HSE06 predicts that the (110) Cr1 Ru5 Si4 surface (space group No. 123) (8.2 Å thick) (remark: not the ground state) has a work function of 4.76 eV.
r²SCAN gives neutral Pd_V (site 2 of 7) in Pd3 V13 (space group No. 38) (32-atom simulation cell) a mean outward shift of the defect site's first shell of neighbours of 0.026 Å and a largest shift of a host atom of 0.059 Å.
PBEsol predicts that the (100) surface of Ag2ZnSiO4 (space group I-4) (9.9 Å film) has a surface energy of 0.77 J/m2.
HSE06 predicts that the (100) surface of Mn4GaAl (space group Cmmm) (5.8 Å film) (remark: doubtful) has a spin polarisation near the Fermi level of 13.64 %.
HSE06+D3 predicts that a two-dimensional crystal of P1 S1 Y1 Zn1 (space group No. 166) (layer number N = 1) has a cleavage energy of 0.22 J/m2.
HISS+SOC predicts that the (112̄0) Ca1 Ge1 O6 Se1 surface (space group No. 149) (7.3 Å thick) has an ionization energy of 9.02 eV.
HSE06+D3 predicts that a two-dimensional crystal of Hf1 S3 Se3 Sn2 (space group No. 146) (2-layer stack) has a mean distance to the nearest neighbour of 2.577 Å, a height between the outermost atoms of 9.312 Å and a mean spacing of the layers of 6.320 Å.
SCAN+rVV10 gives La3CrAlS7 (space group P63) a largest spin moment on one atom of 3.641 μB.
LAK gives neutral V_Mg (site 2 of 2) in Mg2 Si2 Y1 (space group No. 123) (relative to the pure elements, supercell of 30 atoms) (remark: doubtful: it includes the strain energy of another functional's geometry) a defect formation energy of 0.94 eV.
r²SCAN predicts that Mg_In in In3 Ti5 (space group No. 193) (sublattice concentration 1/12) has a density of states within about 0.4 eV of the Fermi level of 1.156 states/eV per atom.
PBEsol predicts that K_Sr (15-fold site) in Al2 Cu4 Sr3 (space group No. 12) (sublattice concentration 1/9) has a substitution energy of 1.28 eV.
r²SCAN-L predicts that C1 Hf2 In1 (space group No. 160) has a density of states within about 0.2 eV of the Fermi level of 0.244 states/eV per atom and a mean Fermi velocity of 6.203 10⁵ m/s.
PET-MAD-S 1.6 (machine-learned potential) gives S2 Y1 (space group No. 14) a shear modulus (Hill average) of 43.93 GPa, a Young's modulus (Hill average) of 112.2 GPa, a Poisson's ratio (Hill average) of 0.277, a longitudinal speed of sound in a polycrystal of 5.833 km/s, a transverse speed of sound in a polycrystal of 3.237 km/s and an elastic Debye temperature of 394.1 K.
MACE-MPA-0 (machine-learned potential) gives K1 La2 Na1 O12 Sn4 (space group No. 139) a volume of 13.7 Å³/atom.
r²SCAN gives Er_V (12-fold site) in B2 V3 (space group No. 127) (sublattice concentration 1/18) a density of states within about 0.4 eV of the Fermi level of 0.450 states/eV per atom, a spin polarisation near the Fermi level of -2.30 %, a net spin moment of the cell of 3.277 μB and a largest spin moment on one atom of 2.969 μB.
MS1 predicts that the (110) Ir8 Pd1 surface (space group No. 139) (11.5 Å thick) has a density of states within about 0.2 eV of the Fermi level of 1.138 states/eV per atom.